DFT results

PBE+U predicts that CoFeO(AsO4) (space group C2/c, monoclinic) has a density of 4.54 g/cm³.